We ran rev-vdW-DF2 on a neutral interstitial C atom (C_i) in Y3IrAl3SnGe (P3) (27-atom cell, μ_i = μ_i(pure element)) (remark: doubtful: it includes the strain energy of another functional's geometry) and found that its formation energy is 1.4 eV.